Simulation summary

GeIrF6 (space group #148) by PBEsol -> volume 13 Å^3/atom
C4H8N2S2 (space group #15), external pressure of 4 GPa by r2SCAN+D3(BJ) (remark: doubtful) -> hole effective mass (harmonic mean over directions) 2.893 m₀
InSeCl (space group #59) by LDA -> calculated energy band gap 0.6 eV
cadmium zinc sulfide CdZnS2 (space group #115) by HSE06@PBE -> calculated energy band gap 2.5 eV
Rb2GeBr2I2 (space group I4/mmm), -1% biaxial strain in the (001) plane by HSE06 -> calculated smallest direct gap 1.669 eV, hole effective mass (harmonic mean over directions) 0.174 m₀, elastic strain energy 1.096 meV per atom, mean in-plane normal stress in the tension-positive convention -0.439 GPa
monteponite (CdO), -2% equibiaxial strain in (001) by PET-OMat-S (machine-learned potential) -> elastic strain energy 6.327 meV per atom, mean in-plane normal stress in the tension-positive convention -3.890 GPa
Ba2SO (space group #9) by HSE06 -> calculated energy band gap 3.7 eV
B8P6SbAs (space group #38), under uniaxial strain of -3.6% in the [001] direction by HSE06 -> calculated smallest direct gap 1.382 eV, hole effective mass (harmonic mean over directions) 0.298 m₀, elastic strain energy 15.38 meV per atom, σ (uniaxial, tension positive) -10.75 GPa